Calculated properties

Crystal & Case & Functional & Remark & Isotropic component of the phosphorus-31 hyperfine tensor [MHz] & ³¹P anisotropic hyperfine coupling constant b (A∥ = a + 2b) [MHz] \\
\hline
gallium phosphide & substitutional O on the P site neighboring substitutional S on the P site, charge +1, spin 1/2, about Cs symmetry, nucleus: P with 4 Ga at 2.36 Å, 5.98 Å from the atom with the most spin, mean of 2 alike & hybrid DFT (HSE06) & this charge is never the stable one; the isotropic part lacks core polarization & 43.1 & 5.45 \\